{"formula": "free-standing (010) slab of monoclinic (P21/c) ZrO2 with 6 cation layers", "case": "with 2 × (O added as a peroxide) on each face per 27 Å² cell", "xc": "HSE06 on r2SCAN+rVV10 geometries", "remark": "not checked against measurements", "surface energy (mean of both faces, relative to the crystal and free O2 at 0 K) [J/m²]": 1.53, "energy relative to the bulk monoclinic (P21/c) phase and free O2 at 0 K [meV per cation]": 427.8, "energy change from the bare film (per O added as a peroxide, taking up O2, negative if favorable) [eV]": 0.199, "magnitude of the difference between its faces' vacuum levels [eV]": 0.01, "change in ionisation energy from the bare film (from the bulk band edge, mean of both faces) [eV]": 0.16}
{"formula": "free-standing (010) slab of monoclinic (P21/c) HfO2 with 6 cation layers", "case": "at -3% biaxial strain, bare", "xc": "PBEsol on r2SCAN+rVV10 geometries", "remark": "not checked against measurements", "surface energy (mean of both faces, relative to the equally strained crystal) [J/m²]": 1.49, "energy relative to the bulk monoclinic (P21/c) phase without strain [meV per cation]": 439.5, "energy of the equally strained crystal that it was cut from relative to the bulk monoclinic (P21/c) phase without strain [meV per cation]": 55.6, "magnitude of the difference between its faces' vacuum levels [eV]": 0.00}
{"formula": "free-standing (-111) slab of monoclinic (P21/c) Hf0.5Zr0.5O2 with 5 cation layers", "case": "Hf and Zr in alternate planes, with 3 H2O taken up on each face per 44 Å² cell", "xc": "PBEsol on r2SCAN+rVV10 geometries", "remark": "the same calculation in r2SCAN+rVV10 missed its lab check", "surface energy (mean of both faces, relative to the crystal and free H2O at 0 K) [J/m²]": -0.20, "energy change from the bare film (per H2O taken up, negative if favorable) [eV]": -1.211}
{"formula": "Al3Ta(103)", "sg": "I4/mmm", "case": "outer planes as cut: Al/Al/Al/Ta at depths of 0.0/0.6/1.1/1.7 Å, axes: 3.8 × 3.8 × 8.6 Å", "xc": "rev-vdW-DF2", "remark": "not checked against measurements", "surface energy (at mid-range chemical potentials) [J/m²]": 1.76, "surface energy (Al-poor limit) [J/m²]": 1.92, "surface energy (Al-rich limit) [J/m²]": 1.60}
{"formula": "freestanding (100)-oriented brookite (Pbca) TiO2 film 6 cation layers thick", "case": "indexed on a 9.2 × 5.4 × 5.1 Å cell, with 1 × (O replaced by NH) on each face per 28 Å² cell", "xc": "LDA on r2SCAN+rVV10 geometries", "remark": "not checked against measurements", "surface energy (mean of both faces, relative to the crystal and free NH3 and H2O at 0 K) [J/m²]": 1.82, "energy change from the bare film (per O replaced by NH, taking up NH3 and giving off H2O, negative if favorable) [eV]": 1.069}
{"formula": "a free-standing (10-10) film of 6 cation layers cut from wurtzite (P63mc) ZnO", "case": "2×1 cell, with 2 H2O taken up on each face per 34 Å² cell", "xc": "one-shot HSE06 on r2SCAN+rVV10 orbitals and geometries", "remark": "the same calculation in r2SCAN+rVV10 missed its lab check", "surface energy (mean of both faces, relative to the crystal and free H2O at 0 K) [J/m²]": -0.20, "energy change from the bare film (per H2O taken up, negative if favorable) [eV]": -1.267}